Calculated properties

According to r2SCAN on HSE06 geometries, the Be_Al–Mg_Al center in wurtzite AlN (charge -1, spin 1/2, about Cs symmetry, nucleus: Al with 4 N at 1.87 to 1.90 Å, 1.9 Å from the atom with the most spin, mean of 2 alike) has a ²⁷Al quadrupolar coupling constant of 3.20 MHz and a spin-up minus spin-down electron count in the atom's Voronoi cell of -0.003 electrons.
At the PBEsol on HSE06 geometries level, the point defect Ni_Al in sapphire (Al2O3) (charge -1, spin 1, about C3 symmetry, nucleus: Al with 6 O at 1.82 to 1.98 Å, 3.52 Å from the atom with the most spin, mean of 3 alike) shows a ²⁷Al quadrupolar coupling constant of -3.34 MHz and a spin-up minus spin-down electron count in the atom's Voronoi cell of 0.002 electrons.